DFT results

Formula & Symmetry & Functional & Remark & Result \\
\hline
ordered In0.4Sc0.2Al0.4N & R3m, No. 160 & GGA-PBE & - & calculated density 4.888 g/cm^3; mean nearest-neighbor separation 1.994 Å; lattice parameter along the a axis 3.362 Å; unit-cell edge length c 41.51 Å; average of the 4 shortest interatomic distances from the Sc site 2.085 Å \\
Cu2MnTiS4 & I-42m, No. 121 & GGA-PBEsol & not the ground state & calculated density 4.015 g/cm^3; mean nearest-neighbor separation 2.280 Å; lattice parameter along the a axis 5.321 Å; unit-cell edge length c 10.47 Å; average of the 4 shortest interatomic distances from the Ti site 2.288 Å \\
ordered Al0.5In0.5 & R-3m, No. 166 & GGA-PBE & - & calculated density 5.289 g/cm^3; mean nearest-neighbor separation 3.087 Å \\
PbMgS2 & R-3m & GGA-PBEsol & - & calculated density 5.716 g/cm^3; mean nearest-neighbor separation 2.716 Å; lattice parameter along the a axis 3.897 Å; unit-cell edge length c 19.59 Å; average of the 6 shortest interatomic distances from the Mg site 2.645 Å \\